Simulation summary

[SevenNet-0 (machine-learned potential)] ordered Sn0.25Ge0.75 (space group P-6m2), germanium-site gallium (site 4 of 6), 1 of 36 replaced: ΔE_sub = 0.04 eV